r²SCAN predicts that Mn4CuGa2 in I4/mmm has a cell volume per atom of 14 Å3/atom. HSE gives ScMg3P3 in R3m a cell volume per atom of 23 Å3/atom. r²SCAN predicts that Lu3SiSe2 (130) in Immm has a work function of 3.1 eV. r²SCAN predicts that Ta3C2 in R-3c has a net magnetic moment μ of 0.0 Bohr magnetons per atom. HSE predicts that WO3 in P6cc (temperature: 300) has a lattice thermal conductivity (LTC) along the highest-LTC direction, HSE06-BTE, 300 K of 11.65 W/(m·K), an orientation-averaged phonon thermal conductivity at 300 K excluding phonon-isotope scattering (BTE with the HSE06 hybrid functional) of 6.30 W/(m·K), a τ_4ph⁻¹/τ_tot⁻¹ for heat-carrying phonons at T = 300 K (HSE06, Boltzmann equation) of 6.4 %, a Λ_50 at 300 K (phonon BTE, HSE06) of 17.8 nm, an a-axis lattice thermal conductivity at 300 K (BTE, HSE06) of 3.42 W/(m·K) and a HSE06-BTE κ_l ∥ b at 300 K of 3.42 W/(m·K). r²SCAN predicts that LaNdZr2O7 in Imma has a cell volume per atom of 14 Å3/atom. r²SCAN predicts that LaYGa2O6 in Pmn21 has a net magnetic moment μ of 0.0 Bohr magnetons per atom. GGA-PBEsol gives HfTi2Mo (310) in F-43m a work function of 3.6 eV.